DFT results

With PBE, we obtain for KSrCO3F (P-6m2) (ε_biax = +1% in the (0001) plane) an electron effective mass of 0.61 mₑ. With PET-OMat-S (machine-learned potential), we obtain for ordered Ga0.5Al1.5S3 (R3) (ε_biax = +0.8% in the (0001) plane) a mean atomic volume of 18.0 Å3/atom. Calculations on GaAl2P3 (P3m1) with PBE yield a ρ of 2.874 g/cc, an average nearest-neighbour interatomic distance of 2.382 Å, a length of lattice vector a of 3.893 Å, a c-axis length of 9.534 Å and an avg. NN distance at the P site (4 neighbors) of 2.384 Å. Calculations on alpha-LiAlO2 (P = 12 GPa) with LDA (VWN) yield an electron effective mass of 0.57 mₑ. Calculations on Pb5SnS3Se3 (Cm) with PET-MAD-S 1.6 (machine-learned potential) yield a min. optical phonon freq. at Γ (imag. as negative) of 13.77 cm-1. Calculations on ordered GaAs0.8Sb0.2 (R3m) (ε_biax = -2% in the (10-10) plane) with PBE yield a c-axis length of 49.64 Å, a ρ of 5.263 g/cc, an average nearest-neighbour interatomic distance of 2.473 Å, a shortest bond length from As to its first coordination sphere of 2.445 Å, a distance from As to its farthest first-shell neighbor of 2.515 Å and a strain perpendicular to the (10-10) plane of 1.266 %. With PBE+U, we obtain for Ca4Cr6O13 (I-43m) a mean atomic volume of 16.8 Å3/atom. Calculations on half-Heusler HfPdSn with r2SCAN yield an electron effective mass of 0.53 mₑ. Calculations on CoPt (R-3m) with LDA yield a ρ of 16.50 g/cc, an average nearest-neighbour interatomic distance of 2.600 Å, a length of lattice vector a of 2.650 Å, a c-axis length of 12.61 Å and an avg. NN distance at the Co site (12 neighbors) of 2.625 Å. When CoPt (P4/mmm) is measured, the density is 15.5 g/cm³ (permanent magnet grade). Calculations on MnS (P63/mmc) (at 10 GPa) with r2SCAN yield a magnetization M of 0.00 μ_B/atom. With PBE, we obtain for Hf3W3Ga2 (R32) (under biaxial strain of +1.5% in the (0001) plane, other dimensions fixed) a mean density of states in a window of roughly ±0.2 eV centred on EF of 1.016 states/eV per atom, a strain energy of 8.527 meV/atom and an average in-plane stress (tensile positive) of 5.091 GPa. Calculations on Zn2HgS2Se (Cm) with LDA yield a transverse sound velocity vt of the polycrystalline aggregate of 2.111 km/s and a Debye characteristic temperature from elastic data of 254.3 K. Calculations on BiSbSeTe2 (R3m) (ε_biax = +1.5% in the (0001) plane) with HSE06 (remark: doubtful: the gap is so narrow that the bands may be crossed or inverted) yield a calculated Eg of 0.08 eV. With PET-OMAD-S (machine-learned potential), we obtain for Ge3Si (P-6m2) (+3% uniaxial strain along [0001], other dimensions held) (remark: without LO-TO splitting) a highest phonon wavenumber at q = 0 (without LO–TO splitting) of 378 cm-1. With HSE06@PBE, we obtain for berlinite AlPO4 a calculated Eg of 7.46 eV. Experimentally, AlPO4 (phase not stated) has an optical gap of 8.1 eV. Calculations on Sn5C3 (P-43m) with PET-OMat-S (machine-learned potential) yield a K0 of 78 GPa. Calculations on TiPt4Al (F-43m) with PBEsol yield an enthalpy of formation of -0.38 eV atom⁻¹. Calculations on vacancy-ordered double perovskite Cs2TiCl6 with PBE yield a ρ of 2.937 g/cc, an average nearest-neighbour interatomic distance of 2.675 Å, a length of lattice vector a of 10.60 Å and an avg. NN distance at the Ti site (6 neighbors) of 2.366 Å. Measurements on it find a density of 3.28 g/cm³ (298 K) and a = 10.22 Å (K2PtCl6 type). With revPBE+D3, we obtain for Bi2Sb2S3Se3 (R3m) a mean atomic volume of 26.6 Å3/atom. With mBJ, we obtain for Sn2GeSiO8 (Pmmm) (+1.6% uniaxial strain along [100]) a harmonic average of the effective mass of holes over crystal directions of 2.198 mₑ. Calculations on rutile SnO2 (P42/mnm) (-2% biaxial strain in the (110) plane) with r2SCAN yield a strain perpendicular to the (110) plane of 0.796 %. Calculations on rhombohedral Bi2Se3 (R-3m) (ε_biax = -2% in the (0001) plane) with PBE+D3(BJ) yield a strain energy of 6.124 meV/atom and an average in-plane stress (tensile positive) of -1.762 GPa. Calculations on GeSnC2 (R3m) (+2.4% uniaxial strain along [0001]) with PET-OMat-S (machine-learned potential) yield a strain energy of 7.037 meV/atom and an applied uniaxial stress (σ > 0 for tension) of 6.216 GPa. Calculations on wurtzite GaN (P6_3mc) (uniaxially strained by +2% along [1-100]) with GW (G0W0 from PBEsol) yield a calculated Eg of 2.95 eV. Experimentally, unstrained GaN (wurtzite, P63mc) has a band gap of 3.42 eV. With MACE-MPA-0 (machine-learned potential), we obtain for HfTi2MoN4 (P4/mmm) a min. optical phonon freq. at Γ (imag. as negative) of 85.12 cm-1. With PBE+U, we obtain for Li2CrNiO4 (Imma) a largest local spin magnetic moment μ_spin of 2.650 Bohr magnetons. With LAK, we obtain for wurtzite InN (ε_biax = +1.5% in the (0001) plane) a strain energy of 5.086 meV/atom and an average in-plane stress (tensile positive) of 3.494 GPa. Calculations on Rb4MgFe3F12 (C222) with r2SCAN yield a calculated E_CBM − E_VBM over the mesh k-points only (may exceed the true Eg, taken as 0 if below 0.1 eV) of 0.32 eV. Calculations on GaIn2BAs4 (Cm) (P = 4 GPa) with SevenNet-l3i5 (machine-learned potential) yield a mean atomic volume of 22.0 Å3/atom. With PBEsol, we obtain for La2FeAlO6 (P4/mmm) a magnetization M of 0.23 μ_B/atom. With PBE, we obtain for FeIrNi2 (Pmm2) ([010] axis strained by +1.5%, remaining dimensions unchanged) an average nearest-neighbour interatomic distance of 2.532 Å, a shortest bond length from Ir to its first coordination sphere of 2.565 Å and a distance from Ir to its farthest first-shell neighbor of 2.678 Å. Calculations on NiCu (P-6m2) with r2SCAN (remark: doubtful: it includes the strain energy of another functional's geometry) yield an enthalpy of formation of 0.05 eV atom⁻¹.